First-principles data

| crystal | space group | system | theory | interatomic distance of the most elongated Cd-Te neighbor pair at 35% applied shear strain [angstrom] | interatomic distance of the most elongated Cd-Te neighbor pair at 36.8% applied shear strain [angstrom] | interatomic distance of the most elongated Cd-Te neighbor pair at 38.5% applied shear strain [angstrom] |
|---|---|---|---|---|---|---|
| cadmium telluride (CdTe) | F4̄3m | pure shear stress on the (001) plane in the [110] direction | r2SCAN meta-GGA | 3.113 | 3.181 | 3.407 |